Calculated properties

We ran PBEsol ΔSCF on r2SCAN+rVV10 geometries on a C atom (bonded to 2 H, C and I) of intact adsorbed EtI on hydroxylated (-111) face of monoclinic-phase HfO2 bearing 2.3 terminal and 2.3 bridging OH groups per square nanometer (adsorbed at a surface density of 0.76 × 10¹⁴ per cm²) (remark: its lab check passed, but had no case like this) and found that its core-level C 1s binding energy (from the vacuum level of the adsorbate-free surface, calibrated to one measured line) is 290.76 eV.

We ran RPBE ΔSCF on r2SCAN+rVV10 geometries on a C atom (bonded to 3 H and N; one of 2 alike) of intact adsorbed SiMe3(NMe2) on Ru(0001), with a quarter layer of O in hcp hollows (2×2) (coverage 0.99 per nm²) (remark: its lab check passed, but had no case like this) and found that its core-level C 1s binding energy (from the Fermi level, calibrated to one measured line) is 285.23 eV.

We ran PBEsol ΔSCF on r2SCAN+rVV10 geometries on a C atom (bonded to 2 H, C and S) of intact adsorbed EtSH on 0.5 ML O(3-fold hollow)/Mo(110)-(2×1) (adsorbed at a surface density of 0.89 × 10¹⁴ per cm²) (remark: its lab check passed, but had no case like this; at best metastable, as a reacted form is lower) and found that its core-level C 1s binding energy (from the Fermi level, calibrated to one measured line) is 285.43 eV.

When a C atom (in C13H17HfO4; bonded to H, O and 2 C) of the adsorbed product of the step O-Hf(MeCp)2(OMe)* + O3 → O-Hf(MeCp)(OMe)(MeCpO3)* (earlier: Hf(MeCp)2Me(OMe) binds at O-H and loses Me as CH4) on α-cristobalite SiO2(101) slab with single (Q3) silanols at a coverage of 4.9 nm⁻² (adsorbed at a surface density of 0.61 × 10¹⁴ per cm²) is calculated with PBEsol ΔSCF on r2SCAN+rVV10 geometries (remark: its lab check passed, but had no case like this; the product may have lower forms), the core-level C 1s binding energy (from the vacuum level of the adsorbate-free surface, calibrated to one measured line) is 291.80 eV.